Simulation summary

gaseous Hf(MeCp)Me(OMe), name: methoxo(methyl)(methylcyclopentadienyl)hafnium; ωB97X-D3(BJ); shortest Hf-C distance (center to ligand) 2.250 Å; longest Hf-C distance (center to ligand) 2.553 Å; Hf-O distance 1.926 Å; C-Hf-MeCp angle 113 degrees; C-Hf-O angle 111 degrees; MeCp-Hf-O angle 136 degrees
gaseous HfCpF2⁺, singlet, cation of: (cyclopentadienyl)difluorohafnium; ωB97X-D3(BJ); shortest Hf-C distance (center to ligand) 2.426 Å; longest Hf-C distance (center to ligand) 2.458 Å; Hf-F distance (center to ligand) 1.886 Å; smallest Cp-Hf-F angle 121 degrees; largest Cp-Hf-F angle 122 degrees; F-Hf-F angle 115 degrees
gaseous HfCp2(OMe)2, name: bis(cyclopentadienyl)dimethoxohafnium; ωB97X-D3(BJ); shortest Hf-C distance (center to ligand) 2.529 Å; longest Hf-C distance (center to ligand) 2.546 Å; Hf-O distance (center to ligand) 1.974 Å; Cp-Hf-Cp angle 129 degrees; smallest Cp-Hf-O angle 105 degrees; largest Cp-Hf-O angle 108 degrees
gaseous Hf(MeCp)2Me⁻, singlet, anion of: methylbis(methylcyclopentadienyl)hafnium; ωB97X-D3(BJ); shortest Hf-C distance (center to ligand) 2.332 Å; longest Hf-C distance (center to ligand) 2.557 Å; C-Hf-MeCp angle 110 degrees; MeCp-Hf-MeCp angle 140 degrees